First-principles data

Pt2B (space group Pnnm) by rev-vdW-DF2 → crystal density 16.87 g/cm3, ΔE vs. competing phases -37 meV per atom, N(E_F) 0.22 per eV per atom
NdSeF (space group P4/nmm) by r²SCAN+D4 → volume per atom 19.3 Å³/atom
ilmenite-type ZnTiO3 (space group R-3) by PBE0 → computed bandgap 5.62 eV; vs measured: band gap = 3.06 eV
Ga3Se4 (space group P-43m) by r²SCAN+rVV10 → computed bandgap 0.00 eV